DFT results

Formula & Space group & System & Theory & Result \\
\hline
Pt$_5$Ag$_6$ & - & (100)-oriented slab, roughly 9 Å in thickness, a {211} face of the cubic parent, outermost platinum substituted with palladium & PBEsol & density of states within about 0.2 eV of the Fermi level 0.567 states/eV per atom \\
YRh3P & I4mm & - & HSE06 & density of states within about 0.2 eV of the Fermi level 0.332 states/eV per atom \\
FeCo$_4$Ni$_8$ & #12 & (100) facet, slab thickness = 11.7 Å & AM05 & density of states within about 0.2 eV of the Fermi level 1.263 states/eV per atom; spin polarisation near the Fermi level -76.38 %; largest spin moment on one atom 2.625 μB \\
LaNiAu$_2$ & #63 & (001) facet, slab thickness = 15.0 Å & HISS & density of states within about 0.2 eV of the Fermi level 0.331 states/eV per atom \\
NbRhNi$_2$ & #59 & - & LDA & density of states within about 0.2 eV of the Fermi level 0.505 states/eV per atom \\
NbRuNiAl & I-4m2 & (100) surface, 6.0 Å film & r²SCAN & density of states within about 0.2 eV of the Fermi level 0.739 states/eV per atom \\
UWC$_2$ & #62 & (001) facet, slab thickness = 11.0 Å & r²SCAN & density of states within about 0.2 eV of the Fermi level 1.002 states/eV per atom \\
Ni$_3$Sn$_2$Sb & #63 & (110) facet, slab thickness = 17.7 Å & LDA & density of states within about 0.2 eV of the Fermi level 0.584 states/eV per atom \\